compound; system; functional; remark; log10 of the rate constant of the reaction from the adsorbed state in s⁻¹ (250 °C)
amorphous Al2O3 surface bearing 7.2 OH groups per nm²; reaction O-H* + HfCp2Cl2 → O-Hf(C5H5)Cl2* + CpH (HfCp2Cl2 = dichlorobis(cyclopentadienyl)hafnium), surface cell area 1.11 nm², p = 10 Pa; transition-state theory on ωB97M-V//r2SCAN+rVV10; "r2SCAN+rVV10 missed its lab check on sticking probabilities; one patch of a glass that a learned potential made; the slab has a lower form; with estimated vibrations"; 1.7